Simulation summary

crystal, space group, system, method, remark, result
Fe₂Mn₃Ni, C2/m, same cell size and shape as Fe₂Pd₃Ni, DFT (PBEsol), -, calculated band gap 0.00 eV
NiAlH6, R-3, -, r2SCAN meta-GGA, -, calculated band gap 0.00 eV
WMoS₃Se, P3m1, uniaxial strain ε = +1.2% along [0001], r2SCAN+D3(BJ), without LO-TO splitting, top optical phonon 468 cm⁻¹
Sc₂NiAs, Amm2, -, r2SCAN-L, -, density of states within about 0.2 eV of the Fermi level 0.582 states/eV per atom; mean Fermi velocity 2.796 10⁵ m/s
LiI, P-3m1, +1% uniaxial strain along [1-100], rev-vdW-DF2, -, lowest optical phonon at the zone centre (negative if imaginary) 47.36 cm⁻¹
ordered Zn₀.₇₅Cd₀.₂₅Te, P4̄3m, -, AM05, doubtful: it includes the strain energy of another functional's geometry, energy of mixing from CdTe and ZnTe in the F-43m structure 10.41 meV/atom
ZrSeH2, R3m, -, MACE-MPA-0 (machine-learned potential), -, lowest optical phonon at the zone centre (negative if imaginary) 157.7 cm⁻¹
In₂GaNSb₂, P3m1, -, PET-OMat-S (machine-learned potential), without LO-TO splitting, top optical phonon 470 cm⁻¹